{"formula": "RbKHg2As2", "sg": "P-3m1", "xc": "r2SCAN+rVV10", "root-mean-square displacement of Rb along one axis at 0 K [Å]": 0.054, "root-mean-square displacement of K along one axis at 0 K [Å]": 0.065, "root-mean-square displacement of Hg along one axis at 0 K [Å]": 0.040, "root-mean-square displacement of As along one axis at 0 K [Å]": 0.050}
{"formula": "orthorhombic LaInO3", "sg": "Pnma", "xc": "DFT (r2SCAN)", "root-mean-square displacement of La along one axis at 0 K [Å]": 0.034, "root-mean-square displacement of In along one axis at 0 K [Å]": 0.032, "root-mean-square displacement of O along one axis at 0 K [Å]": 0.060}
{"formula": "Ca3Ga2P4", "sg": "Pnnm", "xc": "DFT (r2SCAN)", "root-mean-square displacement of Ca along one axis at 0 K [Å]": 0.053, "root-mean-square displacement of Ga along one axis at 0 K [Å]": 0.043, "root-mean-square displacement of P along one axis at 0 K [Å]": 0.051}
{"formula": "Ni6O7", "sg": "P-1", "xc": "r2SCAN+U", "root-mean-square displacement of Ni along one axis at 0 K [Å]": 0.037, "root-mean-square displacement of O along one axis at 0 K [Å]": 0.052}
{"formula": "Ag2Se", "sg": "Pnma", "xc": "DFT (r2SCAN)", "root-mean-square displacement of Ag along one axis at 0 K [Å]": 0.051, "root-mean-square displacement of Se along one axis at 0 K [Å]": 0.048}
{"formula": "CaPtGa2", "sg": "Cmcm", "xc": "DFT (r2SCAN)", "root-mean-square displacement of Ca along one axis at 0 K [Å]": 0.052, "root-mean-square displacement of Pt along one axis at 0 K [Å]": 0.033, "root-mean-square displacement of Ga along one axis at 0 K [Å]": 0.045}
{"formula": "BiVO(PO4)", "sg": "P-1", "xc": "r2SCAN+U", "root-mean-square displacement of Bi along one axis at 0 K [Å]": 0.031, "root-mean-square displacement of V along one axis at 0 K [Å]": 0.040, "root-mean-square displacement of P along one axis at 0 K [Å]": 0.040, "root-mean-square displacement of O along one axis at 0 K [Å]": 0.057}
{"formula": "La4N2Te3", "sg": "Pnma", "xc": "r2SCAN+rVV10", "root-mean-square displacement of La along one axis at 0 K [Å]": 0.036, "root-mean-square displacement of N along one axis at 0 K [Å]": 0.059, "root-mean-square displacement of Te along one axis at 0 K [Å]": 0.041}
{"formula": "Ca2RhNbO6", "sg": "P2_1/c", "xc": "DFT (r2SCAN)", "root-mean-square displacement of Ca along one axis at 0 K [Å]": 0.049, "root-mean-square displacement of Rh along one axis at 0 K [Å]": 0.029, "root-mean-square displacement of Nb along one axis at 0 K [Å]": 0.031, "root-mean-square displacement of O along one axis at 0 K [Å]": 0.056}
{"formula": "fingerite (Cu11V6O26)", "xc": "DFT (r2SCAN)", "root-mean-square displacement of Cu along one axis at 0 K [Å]": 0.044, "root-mean-square displacement of V along one axis at 0 K [Å]": 0.038, "root-mean-square displacement of O along one axis at 0 K [Å]": 0.059}
{"formula": "Ba4Se3S", "sg": "R-3m", "xc": "r2SCAN+rVV10", "root-mean-square displacement of Ba along one axis at 0 K [Å]": 0.040, "root-mean-square displacement of Se along one axis at 0 K [Å]": 0.046, "root-mean-square displacement of S along one axis at 0 K [Å]": 0.058}
{"formula": "Ba3Mo2O9", "sg": "R-3c", "xc": "DFT (r2SCAN)", "root-mean-square displacement of Ba along one axis at 0 K [Å]": 0.040, "root-mean-square displacement of Mo along one axis at 0 K [Å]": 0.038, "root-mean-square displacement of O along one axis at 0 K [Å]": 0.063}